With DFT (r2SCAN), we obtain for ZrTi3Si4 in Cc (+1.5% biaxial strain in the (001) plane) a density of states within about 0.4 eV of the Fermi level of 0.380 states/eV per atom, an energy relative to the unstrained cell of 6.289 meV/atom and a mean in-plane stress, positive in tension of 4.506 GPa.
With PET-OMat-S+D3(BJ) (machine-learned potential), we obtain for InGa3Te4 in P3m1 a formation energy of -0.3 eV/atom.
With DFT (PBE), we obtain for an ultrathin sheet of Mo2SSe3 (remark: doubtful) an ionization energy of 5.3 eV.
With DFT (LDA), we obtain for ZrTiO4 in Cm (-0.8% uniaxial strain along [010]) (remark: doubtful) a hole mass (harmonic mean over directions) of 4.517 m_e.
Calculations on PtAgCuAl in Pmmm (+2% biaxial strain in the (001) plane, other dimensions held) with SCAN yield a density of states within about 0.2 eV of the Fermi level of 0.351 states/eV per atom and a mean Fermi velocity of 7.398 10⁵ m/s.
With DFT (r2SCAN), we obtain for W5MoN6 in Imm2 (+3% biaxial strain in the (001) plane) a longest distance from Mo to its first shell of neighbours of 2.560 Å and a strain normal to the (001) plane of -1.638 %.
Calculations on Sr2ZrSnO6 in C2/m with DFT (LDA) (remark: without LO-TO splitting) yield a highest zone-center phonon frequency of 791 cm-1.
Calculations on TiPtSSe3 in P3m1 with r²SCAN+D3(BJ) yield a formation energy of -0.9 eV/atom.